{"compound": "Si(111), with one H on each top Si atom", "system": "etch step (*Si)SiI3 + HI(g) → *SiH + SiI4(g) (HI breaking the last Si-Si back bond; once the site has reacted with 2 HI), 1.15 nm² cell", "method": "r2SCAN+rVV10", "remark": "its k-points omit Γ, so the gap may be too wide", "calculated electronic gap of the starting thin slab model, counting surface states [eV]": 1.39}